Simulation summary

Al7P3As2Sb2 [R3m, no. 160], neutral V_As defect (site 2 of 2), pure-element reservoirs, 56-atom supercell / optB88-vdW (remark: doubtful: it includes the strain energy of another functional's geometry) / formation energy 3.4 eV
(10-10) Sc2InN3 surface [P-3m1, no. 164], 11.2 Å slab / r2SCAN / electron affinity 3.3 eV
Co2PtNi [Pmmm], neutral H interstitial, 32-atom cell, from the pure elements / PBEsol / formation energy 0.3 eV
Y2In2Sc4Al3GaN12 [C2] / PBE / formation energy -1.0 eV/atom